Calculated properties

When a two-dimensional crystal of Mo₃W₂S₉Se [Cm] (2 layers) is calculated with rVV10, the theoretical minimum direct energy gap is 1.468 eV.

We ran HSE06 hybrid DFT on a palladium dopant on a gold site in Ba-Au-Cu compound Ba₂AuCu [Pmc2₁] (1 in 8) and found that its average DOS within approximately ±0.4 eV of the Fermi level is 0.549 states/eV per atom.

When the (001) surface plane of cadmium tin oxide CdSnO₂ [P2₁/m] (15.3 Å film) is calculated with HSE06 hybrid DFT, the E_vac − E_VBM is 5.5 eV.

We ran r2SCAN meta-GGA on a neutral arsenic monovacancy (site 1 of 5) in Ga₂In₄As₅Sb [P1] (24-atom cell, from the pure elements) and found that its formation energy is 2.7 eV.